Calculated properties

* NaZnP (P4/nmm), temperature: 300: DFT-r2SCAN κ_L along the highest-κ direction at 300 K (r2SCAN, BTE) 3.59 W m-1 K-1, smallest eigenvalue of the κ_L tensor at 300 K (r2SCAN-BTE) 2.25 W m-1 K-1, max/min LTC anisotropy at 300 K (DFT-r2SCAN + BTE) 1.60, direction-averaged phonon thermal conductivity of the isotopically pure crystal at 300 K from the Boltzmann transport equation with r2SCAN 3.17 W m-1 K-1, mean relative phonon linewidth at 300 K (BTE, r2SCAN) 3.2 %, phonon mean free path at 50% cumulative lattice thermal conductivity at 300 K (BTE, r2SCAN) 18.0 nm
* K2Mg(CO3)2 (R-3m): DFT-r2SCAN κ_L along the highest-κ direction at 300 K (r2SCAN, BTE) 2.74 W m-1 K-1, phonon mean free path at 50% cumulative lattice thermal conductivity at 300 K (BTE, r2SCAN) 4.7 nm, direction-averaged phonon thermal conductivity of the isotopically pure crystal at 300 K from the Boltzmann transport equation with r2SCAN 2.30 W m-1 K-1